According to r2SCAN, SrRu2Sb2 (I4/mmm) has an energy of formation of -0.5 eV/atom.
According to r2SCAN, Sc4Cr5WO24 (Cmm2, no. 35) has an energy of formation of -2.4 eV/atom.